DFT results

| Formula | Space group | System | Functional | Volume per atom [A^3/atom] |
|---|---|---|---|---|
| C2H4S2 | Pna21 | at 1.5 GPa | HSE06+D3 | 12.5 |